DFT results

According to r²SCAN, Li2CdSiSe4 in P-421m has a ρ of 3.99 g/cm3, an energy relative to the most stable decomposition products of 29 meV atom⁻¹ and a cohesive energy of 3.32 eV/atom. According to r²SCAN+rVV10, PbTe23S12O84 in P1, #1 has a ρ of 4.69 g/cm3, an energy relative to the most stable decomposition products of 29 meV atom⁻¹ and a cohesive energy of 4.03 eV/atom.